Simulation summary

Calculations on orthorhombic CuSrO2 with r2SCAN+SOC yield a density of states within about 0.4 eV of the Fermi energy of 0.174 states/eV per atom.
Calculations on a titanium-on-scandium substitution in Al8NiSc2 (#123) (1 in 8) with rev-vdW-DF2 yield a density of states within about 0.4 eV of the Fermi energy of 0.340 states/eV per atom.
Calculations on a chromium-on-molybdenum substitution (next to 2 Mo and 6 V) in Mo4V3 (#148) (1 in 16) with HSE06 yield a density of states within about 0.4 eV of the Fermi energy of 0.587 states/eV per atom.
Calculations on a tantalum-on-hafnium substitution (site 3 of 3) in Ti2Hf5C7 (#2) (1 in 10) with optB88-vdW yield a density of states within about 0.4 eV of the Fermi energy of 0.161 states/eV per atom.
Calculations on a nickel-on-manganese substitution (next to 2 Ir and 10 Mn) in IrMn5 (#189) (1 in 30) with HSE03 yield a density of states within about 0.4 eV of the Fermi energy of 0.923 states/eV per atom.
Calculations on a neutral Y vacancy (next to 12 Co, 3 Mg and 1 Y) in MgY3Co8 (R3m) (36-atom cell) with PBEsol yield a density of states within about 0.4 eV of the Fermi energy of 1.225 states/eV per atom, a spin polarisation of the electronic states near the Fermi level of -54.79 %, a net μ_spin per cell of 26.61 Bohr magnetons and a maximum atom-resolved spin moment of 1.391 Bohr magnetons.
With r2SCAN+SOC, we obtain for Au substituting for Al (next to 6 Al and 8 Ru) in Ru2Al3 (I4/mmm) (1 in 15) a density of states within about 0.4 eV of the Fermi energy of 0.264 states/eV per atom.
With HSE06+D3(BJ), we obtain for an aluminum-on-tin substitution in Sn2ReMoS8 (#187) (25% Al) a density of states within about 0.4 eV of the Fermi energy of 0.234 states/eV per atom.
With r2SCAN, we obtain for Cd substituting for Pd in MoSi2-type Ti2Pd (I4/mmm) (1 in 9) a density of states within about 0.4 eV of the Fermi energy of 0.712 states/eV per atom.
Calculations on Zr substituting for V in TaVSi2As2 (P4mm) (1 in 4) with r2SCAN yield a density of states within about 0.4 eV of the Fermi energy of 0.257 states/eV per atom.
Calculations on neutral hydrogen at an interstitial site in Pt7Nb (#12) (32-atom cell) with r2SCAN yield a density of states within about 0.4 eV of the Fermi energy of 0.718 states/eV per atom.
Calculations on a neutral N vacancy (site 4 of 5) in Nb5WCN5 (Cm) (36-atom cell) with r2SCAN yield a density of states within about 0.4 eV of the Fermi energy of 0.260 states/eV per atom.